First-principles data

compound, space group, observed, method, remark, result
AsKLiNa, No. 160, -, TASK, -, calculated E_g 1.7 eV
AlNbO4, No. 13, -, DFT-PBEsol, -, isotropically averaged refractive index n(λ → ∞) 2.246
Cu3O, No. 162, -, vdW-DF-C09, -, density of states within about 0.2 eV of the Fermi energy 0.231 states/eV per atom
GaMoY, No. 129, -, DFT-HSE06, without LO-TO splitting, top zone-centre optical mode 252 cm⁻¹
AgV5, No. 65, -, optB86b-vdW, -, volume per atom 14 Å3/atom
rock-salt MgSe, -, "electronic permittivity = 5.9 (rock salt), refractive index = 2.48 (halite type, at 589 nm)", DFT (LDA), -, mean clamped-ion dielectric constant 6.740; isotropically averaged refractive index n(λ → ∞) 2.596; refractive index difference n_e − n_o 0.000
Ti3In, Pm-3m, -, HISS, -, density of states within about 0.2 eV of the Fermi energy 0.706 states/eV per atom
Ca2MgNSb, P4/mmm, -, DFT-r2SCAN, -, D_calc 3.842 g/cc; ⟨d_NN⟩ 2.496 Å; lattice parameter along the a axis 4.912 Å; unit cell dimension c 4.303 Å; mean Sb-site bond distance (CN = 12) 3.334 Å